First-principles data

When GaLiNa2P2 (space group Cmce) is calculated with DFT-r2SCAN, the average Bader charge of Na is 0.83 e, the average Bader charge of Li is 0.86 e, the average Bader charge of Ga is 0.70 e and the average Bader charge of P is -1.61 e.
When Nb8TaTi2 (space group C2/m) is calculated with DFT-r2SCAN, the average Bader charge of Ti is 0.89 e, the average Bader charge of Ta is -0.29 e and the average Bader charge of Nb is -0.19 e.
We ran DFT-r2SCAN on TaRh6Be5 (space group Immm) and found that its average Bader charge of Ta is 1.56 e, its average Bader charge of Rh is -1.54 e and its average Bader charge of Be is 1.53 e.
When TiNiTe2 (space group Cmce) is calculated with r2SCAN+rVV10, the average Bader charge of Ni is -0.32 e, the average Bader charge of Ti is 1.42 e and the average Bader charge of Te is -0.55 e.
We ran r2SCAN+rVV10 on C13H19AlCl2N2 (space group C2/c) and found that its average Bader charge of N is -1.51 e, its average Bader charge of H is 0.03 e, its average Bader charge of Al is 2.47 e, its average Bader charge of C is 0.13 e and its average Bader charge of Cl is -0.83 e.
When Ti2ScO5 (space group Cc) is calculated with r2SCAN+U, the average Bader charge of Sc is 2.11 e, the average Bader charge of Ti is 2.22 e and the average Bader charge of O is -1.31 e.
We ran DFT-r2SCAN on ZnBi2O6 (space group P-31m) and found that its average Bader charge of Bi is 2.57 e, its average Bader charge of Zn is 1.45 e and its average Bader charge of O is -1.10 e.
We ran DFT-r2SCAN on PdRuY4 (space group C2/c) and found that its average Bader charge of Y is 1.25 e, its average Bader charge of Ru is -2.43 e and its average Bader charge of Pd is -2.56 e.